{"formula": "hydroxylated hexagonal La2O3(0001) (rearranged, surface OH) with 5.0 HF/nm² adsorbed", "case": "lateral cell area of 1.20 nm²", "xc": "HSE06//r²SCAN+rVV10", "remark": "a rebuilt layer, which a real surface needn't reach", "highest occupied level of the slab's upper half (relative to vacuum) [eV]": -6.50, "lowest unoccupied level of the slab's upper half (relative to vacuum) [eV]": -0.97}
{"formula": "two-atom system of uncharged Cu and La in free space", "case": "lowest of the calculated electronic states", "xc": "scalar-relativistic r²SCAN", "highest occupied orbital energy (2.2 Å apart) [eV]": -3.09}
{"formula": "two-atom system of uncharged Ca and Tl in free space", "case": "zero of energy at infinitely separated atoms, lowest electronic state obtained", "xc": "scalar-relativistic Hartree-Fock", "remark": "not checked against measurements; lacks spin-orbit coupling, which matters here", "interaction energy (1 Å apart) [eV]": 187.0, "interaction energy (1.1 Å apart) [eV]": 126.5, "interaction energy (1.2 Å apart) [eV]": 87.29, "interaction energy (1.3 Å apart) [eV]": 60.99, "interaction energy (1.4 Å apart) [eV]": 43.11, "interaction energy (1.5 Å apart) [eV]": 30.75}
{"formula": "SrGe2", "sg": "#164", "case": "r2SCAN-optimized geometry", "xc": "DFT-HSE06", "ballistic conductance per area (across the (0001) plane) [×10¹⁵ S/m²]": 0.0437, "ballistic conductance per area (across the (10-10) plane) [×10¹⁵ S/m²]": 0.0766, "ballistic conductance per area (across the (11-20) plane) [×10¹⁵ S/m²]": 0.0767, "ballistic conductance per area (across the (10-11) plane) [×10¹⁵ S/m²]": 0.0666}
{"formula": "clean Si(001)-2×1, with its top layer of Ge", "case": "reaction Pb (adatom) + Ge (top layer) → Pb (top layer) + Ge (adatom) (incorporation of an adatom), 2.36 nm² cell", "xc": "r²SCAN+rVV10", "mean length of the Pb atom's bonds to the host (as an adatom) [Å]": 2.87, "mean length of the Pb atom's bonds to the host (in the top layer) [Å]": 2.79}
{"formula": "CH3NH2 adsorbed on N/Ti-terminated TiN(100)", "xc": "r²SCAN+rVV10//rev-vdW-DF2", "remark": "the same calculation in rev-vdW-DF2 missed its lab check", "adsorption energy (negative if bound) [eV]": -1.11, "formation energy (against CH4(g), NH3(g) and H2(g)) [eV]": 0.03}
{"formula": "clean W(110)", "case": "reaction Mo(C6H6)2 → C12H11Mo* + H* (by C-H scission) at a full inhibitor layer of aniline (bound by aniline → C6H6N* + ½ H2; 2.0 per nm²), less one molecule per cell,, lateral cell area: 1.48 nm²", "xc": "rev-vdW-DF2//r²SCAN+rVV10", "remark": "not checked against measurements; a structure isn't fully relaxed; an unconfirmed saddle", "transition-state energy (relative to the separated reactants) [eV]": -3.40, "shift of the transition-state energy by the inhibitor (inhibited less uninhibited surface, each at its best site) [eV]": -0.21}
{"formula": "(43-74) twin boundary in hcp Ru", "xc": "DFT-PBEsol", "remark": "not checked against measurements; a lower structure may exist; may depend on the cell's size", "work of separation [J/m²]": 5.48}
{"formula": "the aqueous cleavage of the Si-C bond of Si(CH3)2(OH)-CH3 (a cluster model of a low-k organosilicate) by water", "case": "3 further explicit waters, in pure water, dissociative path", "xc": "ωB97M-V/C-PCM//B3LYP-D4", "remark": "this method missed its lab check", "Gibbs energy barrier at 25 °C (largest rise from the reactants or any minimum reached first) [kJ/mol]": 213.1, "log10 of the Eyring rate per bond in s⁻¹ (25 °C, in pure water)": -24.5}
{"formula": "bare Al(111)", "case": "N atom (in C6H18HfN3; bonded to 2 C and Hf, and to Al of the surface) of the adsorbed product of the step Hf(NMe2)4 → Hf(NMe2)3* + NMe2*, coverage 0.91 per nm²", "xc": "r²SCAN ΔSCF on r²SCAN+rVV10 geometries", "remark": "not checked against measurements; the product may have lower forms", "core-level N 1s binding-energy shift (relative to N bonded to 2 C and Hf in gaseous Hf(NMe2)4, after adding the adsorbate-free surface's work function) [eV]": 0.15, "initial-state part of the N 1s shift (relative to N bonded to 2 C and Hf in gaseous Hf(NMe2)4, after adding the adsorbate-free surface's work function) [eV]": 2.12, "final-state (screening) part of the N 1s shift (relative to N bonded to 2 C and Hf in gaseous Hf(NMe2)4, after adding the adsorbate-free surface's work function) [eV]": -1.97}
{"formula": "an extra Ru atom in phosphosilicate glass with one P to eight Si", "case": "charge +2, mean over cells' lowest sites", "xc": "DFT-r2SCAN", "remark": "the glass is a bond-switching model", "Bader charge of Ru [e]": 1.36, "net spin moment [μB]": 4}
{"formula": "reaction Ti(CH3CH(CH3)O)4* → Ti(CH3CH(CH3)O)3(CH3C(CH3)O)* + H* on Si-terminated C49-TiSi2(021) (axes a < c < b)", "xc": "harmonic transition-state theory on r²SCAN+rVV10//rev-vdW-DF2", "remark": "the same calculation in rev-vdW-DF2 missed its lab check on barriers", "log10 of the forward rate constant in s⁻¹ (200 °C)": 1.3, "log10 of the forward rate constant in s⁻¹ (300 °C)": 3.3, "log10 of the forward rate constant in s⁻¹ (400 °C)": 4.8, "log10 of the backward rate constant in s⁻¹ (300 °C, per site at unit coverages)": -1.1, "log10 of the reaction probability per collision from the gas (300 °C)": -0.3}
{"formula": "4H-SiC", "sg": "#186", "case": "molybdenum interstitial defect (Mo_i), global-minimum configuration found for each charge state", "xc": "DD-r²SCAN", "remark": "the spin is unsure; not checked against measurements", "relaxation volume (charge +2, Fermi level at the valence band top) [Å³]": 14.7, "relaxation volume (charge +2, Fermi level at the conduction band bottom) [Å³]": 15.7, "slope of the formation energy with tensile biaxial strain in the (001) plane (charge +2, Fermi level at the valence band top) [meV/%]": -539, "slope of the formation energy with tensile strain under uniaxial stress along [100] (charge +2, Fermi level at the valence band top, minimum over orientations) [meV/%]": -243, "slope of the formation energy with tensile strain under uniaxial stress along [100] (charge +2, Fermi level at the valence band top, maximum over orientations) [meV/%]": -201}
{"formula": "hydroxylated monoclinic ZrO2 (-111) surface with a bridging OH density of 4.5 nm⁻²", "case": "reaction [C2H5O]* + MoO2Cl2 → Cl* + [C2H5O]MoO2Cl at a full inhibitor layer of ethanol (bound by EtOH + OH* → C2H5O* + H2O; 4.5 per nm²), lateral cell area: 1.33 nm²", "xc": "HSE06-D3(BJ)//r²SCAN+rVV10", "remark": "not checked against measurements; other bonds change too", "reaction energy (from the separated reactants to the separated products) [eV]": -0.05}
{"formula": "I atom loss from gaseous CCl3I to form CCl3", "xc": "r²SCAN-D4//ωB97X-D3(BJ)", "remark": "not checked against measurements", "bond dissociation energy at 0 K [eV]": 1.41}
{"formula": "NH2/NH-terminated β-Si3N4(0001) with 6.0 NH2 nm⁻² and 6.0 NH nm⁻²", "case": "Al atom (bonded to 2 C and Cl, and to N of the surface) of intact adsorbed AlMe2Cl, surface coverage 0.67 nm⁻²", "xc": "r²SCAN+rVV10", "shortest bond length Al-C [Å]": 1.96, "longest bond length Al-C [Å]": 1.97, "bond length Al-Cl [Å]": 2.19, "bond length Al-N (to the surface) [Å]": 1.99, "height above the adsorbate-free surface's top heavy atom [Å]": 2.0}